Simulation summary

formula & space group & functional & formation energy [eV per atom] \\
\hline
AcZnSnH & P3m1 & r2SCAN & -0.70 \\
K5TlMo4O16 & P2/m & r2SCAN & -2.13 \\
Na2AgScCl6 & R3 & r²SCAN+rVV10 & -1.99 \\
LiZn2Mn3O8 & C2/m & r²SCAN+U & -1.95 \\
K2NiSe2 & Immm & r²SCAN+rVV10 & -0.97 \\
ScNbCo2Sb2 & Pmn21 & r2SCAN & -0.62 \\
C20H14O2 & P-1 & r²SCAN+rVV10 & -0.07 \\
CaAl2P2 & P63/mmc & r2SCAN & -0.89 \\
Ba3Zn8Ga3 & C2/m & r2SCAN & -0.27 \\
SrAl2Sb2 & R-3m & r²SCAN+rVV10 & -0.56 \\
CrSbF10 & P21/c & r²SCAN+U+rVV10 & -2.37 \\
La4Sb2N & I4/mmm & r²SCAN+rVV10 & -1.32 \\
Cs3Nb2Cl9 & P63/mmc & r²SCAN+rVV10 & -2.01 \\
MoNi14Ga & P4/mmm & r2SCAN & -0.05 \\
Y10PdCd3 & P63/mmc & r2SCAN & -0.33 \\
C12H12Cl3FN4O3S & P1 & r²SCAN+rVV10 & -0.35 \\